First-principles data

| formula | symmetry | functional | result |
|---|---|---|---|
| VMn2Pd9 | P4/mmm | r²SCAN | plasma frequency 3.71 eV; rms Fermi velocity 3.23 ×10⁵ m/s; resistivity times mean free path 14.1 ×10⁻¹⁶ Ω m²; lowest plasma frequency 3.19 eV; highest plasma frequency 3.94 eV; resistivity times mean free path along best axis 12.1 ×10⁻¹⁶ Ω m² |
| Rb4In2S5 | P-1 | HSE06 | calculated least direct gap 3.15 eV; calculated band gap with spin-orbit coupling 3.15 eV |
| SrLuCuSeS2 | Cmcm | r²SCAN | mean Bader charge (Sr) 1.55 e; mean Bader charge (Lu) 1.95 e; mean Bader charge (Cu) 0.34 e; mean Bader charge (Se) -1.21 e; mean Bader charge (S) -1.31 e |
| KEuF4 | Pnma | r²SCAN | formation energy -3.70 eV per atom |
| LiMnRuO6 | C2 | r²SCAN | electron mass (at 6° from [101]) 3.6 m_e; electron mass (along b) 4.9 m_e; electron mass (at 5° from [10−1]) 20 m_e |
| Au3Sb2 | R-3m | r²SCAN | electrons per atom (filled shells, Au 5d) 9.6; band centre from the Fermi level (filled shells, Au 5d) -4.70 eV; electrons per atom (filled shells, Sb 5s) 1.9; band centre from the Fermi level (filled shells, Sb 5s) -9.31 eV; electrons per atom (filled shells, Sb 5p) 3.4; band centre from the Fermi level (filled shells, Sb 5p) -3.57 eV |
| LaY4Ag | P4/mmm | r²SCAN | log moment slope with log volume 0.41; hydrostatic bulk modulus 43.0 GPa |
| CaSnGeO5 | C2/c | r²SCAN | mean electron effective mass 0.37 electron masses |
| MoPd14Cu | P4/mmm | r²SCAN | states at the Fermi level per eV per atom of its element (Mo 4d) 1.59; states at the Fermi level per eV per atom of its element (Pd 4d) 0.86; states at the Fermi level per eV per atom of its element (Cu 3d) 0.24 |
| ZrV2P | Cmcm | r²SCAN | shear modulus 110 GPa; Young's modulus 272 GPa; Poisson ratio 0.24; density 6.13 g/cm³; hydrostatic bulk modulus 175 GPa; universal anisotropy index 0.04 |
| ZrIrCu2 | I4/mmm | r²SCAN | plasma frequency 4.81 eV; rms Fermi velocity 6.42 ×10⁵ m/s; resistivity times mean free path 15.2 ×10⁻¹⁶ Ω m²; lowest plasma frequency 3.91 eV; highest plasma frequency 5.21 eV; resistivity times mean free path along best axis 12.9 ×10⁻¹⁶ Ω m² |
| Zr4PdSi | P4/mcc | r²SCAN | field gradient Vzz (Zr) 4.58 ×10²¹ V/m²; field gradient's asymmetry (Zr) 0.67; quadrupole coupling size (Zr) 19.5 MHz; highest NQR line (Zr) 5.45 MHz; field gradient Vzz (Pd) -6.82 ×10²¹ V/m²; field gradient's asymmetry (Pd) 0.00 |
| LiYOSe | P4/nmm | HSE06 | calculated band gap 3.54 eV |
| Ca3Al2Sb4 | Pnnm | r2SCAN+rVV10 shifted to the HSE06 gap | refractive index at 589 nm (along a) 3.83; refractive index at 589 nm (along b) 4.11; refractive index at 589 nm (along c) 4.05 |
| Sr2Ca2Pt3 | R-3m | r²SCAN | absorption of a small sphere in water (400 to 700 nm) 21 μm²/μm³; absorption of a small sphere in water (700 to 1350 nm) 7.6 μm²/μm³ |
| Ni2RuPd | P4/mmm | r²SCAN | mean Bader charge (Ni) 0.12 e; mean Bader charge (Ru) 0.00 e; mean Bader charge (Pd) -0.25 e |